## La3NS3 [Pnma]
DFT (r2SCAN) results
density: 5.14 g/cm³
energy above competing phases: -24 meV/atom
cohesive energy: 5.98 eV/atom

## ScVNi2Ge2 [P-4m2]
DFT (r2SCAN) results
formation energy: -0.59 eV per atom

## GeReF8 [P4/mmm, No. 123]
DFT (r2SCAN) results
formation energy: -2.30 eV per atom

## ordered In0.5Al0.5Sb [I-42d, No. 122]
hybrid DFT (HSE06) results
theoretical band gap: 1.33 eV

## MnB2O4 [C2/c, No. 15], compare: mixture
RPBE results
volume in RPBE: 9.12 Å³ per atom
formation energy in RPBE: -1.961 eV per atom
largest moment on an atom in RPBE: 4.13 μB

## KTiF3 [I4/mcm, No. 140]
r²SCAN+rVV10 results
largest altermagnetic splitting: 0.01 eV

## SrMn2O4 [P21/m]
r²SCAN+U+rVV10 results
largest atomic moment: 3.33 μB
magnetisation: 0.00 T
lead of parallel spins over the best other order: -69.8 meV per magnetic atom

## Rb3Nd2Ag3O6 [R-3, No. 148]
DFT (r2SCAN) results
remark: 4f moments left out
net magnetic moment: 0.00 μB per atom

## FeGaN2F6 [Ima2, No. 46]
r²SCAN+U results
formation energy: -2.21 eV per atom

## NaMgN [P4/nmm, No. 129]
DFT (r2SCAN) results
density: 2.51 g/cm³
energy above competing phases: 86 meV/atom
cohesive energy: 2.97 eV/atom

## YPdIn [Pnma, No. 62]
DFT (PBE) results
volume: 22.3 Å³ per atom

## Cu3VWO7 [R3m]
DFT (PBE) results
density: 1.28 g/cm³
energy above competing phases: 52 meV/atom
cohesive energy: 5.34 eV/atom